First-principles data

Task: estimate the optB88-vdW//rev-vdW-DF2 result for SiCl3CH3* → SiCl2CH3* + Cl* on the Ni/Si-terminated NiSi(010) surface (lattice parameters b < a < c) (remark: not checked against measurements).
Answer: reaction energy with each species adsorbed separately -1.05 eV

Task: estimate the ωB97M-V//r2SCAN+rVV10 result for the etch step (*Ge)3GeF + Cl2(g) → (*Ge)2GeClF + *GeCl (Cl2 breaking the Ge-Ge back bond) on mono-F-terminated Ge(111), one F per top-layer Ge (surface area of 1.25 nm² per cell) (remark: not checked against measurements; a ligand bridges two atoms, which the equation doesn't show; other bonds change too).
Answer: product energy with respect to the separated reactants -0.95 eV

Task: estimate the optB88-vdW//rev-vdW-DF2 result for *AlH(CH3)2Cl → *AlH(CH3)Cl + *CH3 on the Al-terminated (100) facet of NiAl (remark: this method puts whole depositions too far uphill; a bond is so stretched that an adsorbate may be little more than its pieces).
Answer: reaction energy with each species adsorbed separately -0.58 eV

Task: estimate the rev-vdW-DF2 on r2SCAN+rVV10 geometries result for the reaction P-O + H2S → P-SH + H-O of one molecule with one P-O bond in Si32P4O74 model of phosphosilicate glass with one phosphorus atom per eight silicon atoms (averaged over 3 representative bonds) (remark: the same calculation in r2SCAN+rVV10 missed its lab check on reaction energies; the glass is a bond-switching model).
Answer: net reaction energy E_rxn (reference: molecule in vacuum and empty glass matrix, negative values favorable) 0.89 eV